First-principles data

compound & space group & case & method & result \\
\hline
PdBaS₂ & Cmcm & -2% isotropic strain within the (001) plane & optB88-vdW & total energy per atom referenced to zero strain 7.447 meV atom⁻¹; mean biaxial stress (tension positive) -2.366 GPa \\
monoclinic ZrO2 & P21/c & +2.25% shear strain between [100] and [010] & rigid-ion Morse (force field) & total energy per atom referenced to zero strain 3.203 meV atom⁻¹; shearing stress 3.859 GPa \\
AlFe₄Si₃ & P4/mmm & -2.4% isotropic strain within the (100) plane & MS-PBEl & total energy per atom referenced to zero strain 22.52 meV atom⁻¹; mean biaxial stress (tension positive) -14.71 GPa \\
ordered Cd₀.₂Mg₀.₂Zn₀.₆O & P1 & uniaxial [010] strain of -2.4% & r2SCAN & total energy per atom referenced to zero strain 2.323 meV atom⁻¹; tension-positive uniaxial stress -2.221 GPa \\
Al₃In₃P₄As₂ & P3m1 & +3% isotropic strain within the (0001) plane & PET-OMat-S (machine-learned potential) & total energy per atom referenced to zero strain 18.14 meV atom⁻¹; mean biaxial stress (tension positive) 3.780 GPa \\
Co₃FeB₄ & Pm & uniaxial [010] strain of -2.25% & PET-OMat-S (machine-learned potential) & total energy per atom referenced to zero strain 3.531 meV atom⁻¹; tension-positive uniaxial stress -6.331 GPa \\
V₃Mg₂O₈ & C2/m & +1.5% isotropic strain within the (001) plane & MACE-MPA-0 (machine-learned potential) & total energy per atom referenced to zero strain 1.729 meV atom⁻¹; mean biaxial stress (tension positive) 1.765 GPa \\
bismuth tungsten oxide & Aea2 & -1.5% isotropic strain within the (001) plane & PBEsol & total energy per atom referenced to zero strain 3.728 meV atom⁻¹; mean biaxial stress (tension positive) -2.955 GPa \\
Sn₂LaKO₆ & P4/mmm & uniaxial [100] strain of -1.2% & vdW-DF-cx & total energy per atom referenced to zero strain 1.607 meV atom⁻¹; tension-positive uniaxial stress -3.170 GPa \\
HfInNaF₆ & P312 & +1% isotropic strain within the (101̄0) plane & PET-MAD-S 1.6 (machine-learned potential) & total energy per atom referenced to zero strain 0.372 meV atom⁻¹; mean biaxial stress (tension positive) 0.267 GPa \\
strontium pyroniobate & Cmc2₁ & -3% isotropic strain within the (001) plane & PET-OMAD-S (machine-learned potential) & total energy per atom referenced to zero strain 13.09 meV atom⁻¹; mean biaxial stress (tension positive) -4.916 GPa \\
LuSiO & R3̄m & +1.12% [112̄0]/[11̄00] shear strain & SevenNet-l3i5 (machine-learned potential) & total energy per atom referenced to zero strain 0.272 meV atom⁻¹; shearing stress 0.489 GPa \\
Cu₃Ni₂Pt & Amm2 & +2.25% [001]/[100] shear strain & EAM (force field) & total energy per atom referenced to zero strain 0.816 meV atom⁻¹; shearing stress 0.998 GPa \\
tungsten(VI) sulfide & Pm3̄m & ε = +1% along [111], all other strain components zero & TM & total energy per atom referenced to zero strain 0.985 meV atom⁻¹; tension-positive uniaxial stress 1.325 GPa \\
Pb4HgTe5 & I4/mmm & -1% biaxial strain in the (001) plane & r2SCAN & total energy per atom referenced to zero strain 2.478 meV atom⁻¹; mean biaxial stress (tension positive) -1.075 GPa \\
low-temperature monoclinic barium bismuth oxide & P2₁/c & +2.4% [010]/[100] shear strain & PET-OMAD-S (machine-learned potential) & total energy per atom referenced to zero strain 1.767 meV atom⁻¹; shearing stress 1.387 GPa \\